| Formula | System | Functional | Remark | Initial-state O 1s core-level binding energy shift relative to the O average in the defect-free film [eV] | Defect-induced initial-state shift in the O 1s binding energy of the same atom [eV] |
|---|---|---|---|---|---|
| a-InGaZnO4 model prepared by cooling at 3 K/ps | O atom (bonded to 2 In and 2 Ga; to 2 In and 1 Ga without the defect; 2.84 Å from the defect) at interstitial H (charge -1; as a hydroxyl; nearest metals Ga at 2.4 Å, In at 2.5 Å, Zn at 2.6 Å, In at 2.6 Å and Ga at 3.5 Å) | DFT-r2SCAN | not checked against measurements; a learned potential made the glass; metals trap two of the electrons, and in HSE06 such forms are almost never as stable as charge +1; includes a lasting rearrangement of the glass; without the cell's charged background, about 0.2 eV higher per unit of positive charge; with the core hole its sign may differ | 0.47 | 0.68 |